Computed values

crystal & symmetry & functional & calculated band gap [eV] \\
\hline
tetragonal B2BeS4 & P42/m, no. 84 & GW (G₀W₀@r2SCAN) & 4.9 \\
rhombohedral PbB2O4 (lead metaborate) & R-3, no. 148 & r²SCAN & 3.9 \\
cubic Li3S4V & P-43m, no. 215 & r2SCAN+rVV10 & 2.1 \\
tetragonal AlC2KN4 & I41/acd, no. 142 & r²SCAN & 4.7 \\
NaAgY2S4 & Imma & HSE & 2.7 \\
orthorhombic B3Ir4Lu3Ni2 & C222, no. 21 & r²SCAN & 0.0 \\
hexagonal Rb2C2 (rubidium acetylide) & P-62m, no. 189 & r2SCAN+rVV10 & 3.7 \\
triclinic Cl7Na3Sn2 & P1, no. 1 & HSE & 4.0 \\